First-principles data

When AlEt3 adsorbed on α-cristobalite SiO2(101) with 4.9 F per nm² (coverage 0.61 per nm², intact) is calculated with r2SCAN+rVV10, the shortest Al(adsorbate)-F(surface) bond length is 2.23 Å and the largest-magnitude change in Al-C bond length on adsorption (signed) is 0.013 Å.